DFT results

At the HSE06 on r2SCAN geometries level, a Zn atom (bonded to 4 O; 2.95 Å from the defect) at an O vacancy (charge +2; the missing O was bonded to 2 In and 2 Zn; nearest metals Zn at 2.3 Å, In at 2.3 Å, In at 2.4 Å, Zn at 2.9 Å and Zn at 3.2 Å) in amorphous indium gallium zinc oxide with an atomic ratio of In:Ga:Zn = 1:1:2 (remark: such values missed their lab check; a learned potential made the glass; includes a lasting rearrangement of the glass) shows a quadrupole coupling C_Q of ⁶⁷Zn of -32.7 MHz.